| Crystal | Symmetry | System | Theory | Remark | HSE06 hole conductivity mass m*_cond [m0] |
|---|---|---|---|---|---|
| BeCdS2 | I-42d, tetragonal | carriers: holes | a thermal average over PBEsol's bands (fitted to HSE06's, with spin-orbit coupling) | - | 0.909 |
| chalcopyrite CuBSe2 | I-42d, tetragonal | - | a thermal average over PBEsol's bands (fitted to HSE06's, with spin-orbit coupling) | - | 0.487 |
| orthorhombic germanium monosulfide | - | - | a thermal average over PBEsol's bands (fitted to HSE06's) | - | 0.989 |
| Ca4SbBr5 | Cmmm, orthorhombic | carriers: holes | a thermal average over PBEsol's bands (fitted to HSE06's, with spin-orbit coupling) | - | 0.643 |
| wurtzite silicon carbide | - | - | a thermal average over PBEsol's bands (fitted to HSE06's, with spin-orbit coupling) | - | 1.178 |
| half-Heusler titanium cobalt antimonide | - | carriers: holes | a thermal average over PBEsol's bands (fitted to HSE06's, with spin-orbit coupling) | - | 1.139 |
| MoWSe4 | P-6m2, hexagonal | carriers: holes | a thermal average over PBEsol's bands (fitted to HSE06's, with spin-orbit coupling) | - | 0.537 |
| Ag2GaAlO4 | P-3m1 | - | a thermal average over PBEsol's bands (fitted to HSE06's) | - | 2.065 |
| Zn2SrO3 | Immm, orthorhombic | - | a thermal average over PBEsol's bands (fitted to HSE06's) | - | 1.127 |
| r-boron nitride | - | carriers: holes | a thermal average over PBEsol's bands (fitted to HSE06's) | - | 0.906 |
| MoWS4 | P-6m2, hexagonal | carriers: holes | a thermal average over PBEsol's bands (fitted to HSE06's) | - | 0.700 |
| molybdenum disulphide | P63/mmc, hexagonal | - | a thermal average over PBEsol's bands (fitted to HSE06's) | - | 0.633 |
| tungsten disulphide | P63/mmc, hexagonal | carriers: holes | a thermal average over PBEsol's bands (fitted to HSE06's) | - | 0.547 |
| α-germanium monotelluride | - | carriers: holes | a thermal average over PBEsol's bands (fitted to HSE06's, with spin-orbit coupling) | not converged | 0.155 |
| zinc-blende beryllium selenide | - | carriers: holes | a thermal average over PBEsol's bands (fitted to HSE06's, with spin-orbit coupling) | - | 0.567 |
| Al3InSb4 | P3m1, trigonal | carriers: holes | a thermal average over PBEsol's bands (fitted to HSE06's, with spin-orbit coupling) | - | 0.282 |
| ZnTe | F-43m | carriers: holes | a thermal average over PBEsol's bands (fitted to HSE06's, with spin-orbit coupling) | - | 0.465 |
| AlGaP2 | P63mc, hexagonal | carriers: holes | a thermal average over PBEsol's bands (fitted to HSE06's, with spin-orbit coupling) | - | 0.875 |
| BeCd2HgTe4 | Pmm2, orthorhombic | carriers: holes | a thermal average over PBEsol's bands (fitted to HSE06's, with spin-orbit coupling) | - | 0.382 |
| aluminium vanadate | Imma, orthorhombic | carriers: holes | a thermal average over PBEsol's bands (fitted to HSE06's) | - | 1.587 |
| AgTmPo2 | P-3m1, trigonal | carriers: holes | a thermal average over PBEsol's bands (fitted to HSE06's) | - | 0.269 |
| 2H-silver gallium oxide | - | carriers: holes | a thermal average over PBEsol's bands (fitted to HSE06's) | - | 1.592 |
| BeGeN2 | Pmc21, orthorhombic | carriers: holes | a thermal average over PBEsol's bands (fitted to HSE06's, with spin-orbit coupling) | - | 0.973 |
| GaSiAsSe | P-3m1, trigonal | - | a thermal average over PBEsol's bands (fitted to HSE06's) | - | 0.325 |
| beta-Mg3As2 | P-3m1 | carriers: holes | a thermal average over PBEsol's bands (fitted to HSE06's, with spin-orbit coupling) | - | 0.319 |
| TaAuCu2Te4 | P-42m, tetragonal | carriers: holes | a thermal average over PBEsol's bands (fitted to HSE06's, with spin-orbit coupling) | - | 0.391 |
| ruthenium(II) bromide | P-3m1, trigonal | carriers: holes | a thermal average over PBEsol's bands (fitted to HSE06's, with spin-orbit coupling) | - | 1.507 |
| MoWTe4 | P-6m2, hexagonal | carriers: holes | a thermal average over PBEsol's bands (fitted to HSE06's, with spin-orbit coupling) | - | 0.507 |
| BeSiSb2 | I-42d, tetragonal | carriers: holes | a thermal average over PBEsol's bands (fitted to HSE06's, with spin-orbit coupling) | - | 0.289 |
| bismuth oxysulfide | Pnnm, orthorhombic | carriers: holes | a thermal average over PBEsol's bands (fitted to HSE06's, with spin-orbit coupling) | - | 0.960 |
| Li4In3AlGe4 | P-43m | carriers: holes | a thermal average over PBEsol's bands (fitted to HSE06's, with spin-orbit coupling) | - | 0.310 |
| WSe2 | P63/mmc | - | a thermal average over PBEsol's bands (fitted to HSE06's, with spin-orbit coupling) | - | 0.653 |